DFT results

DFT (PBEsol) run on Ga2MnTi (space group Cmmm) finished: formation energy = -0.32 eV/atom
PET-OMAD-S (machine-learned potential) run on GeSi5 (space group P3m1), +2% biaxial strain in the (0001) plane finished: energy relative to the unstrained cell = 9.430 meV/atom, mean in-plane stress, positive in tension = 3.653 GPa
DFT (PBEsol) run on GaScO3 (space group R3), on the lattice of GaAlO3 finished: mean electron effective mass = 1.57 m_e
HSE06 hybrid DFT run on BiCo2LaO6 (space group R32), on the lattice of LaTi2BiO6 finished: largest spin moment on one atom = 2.199 μB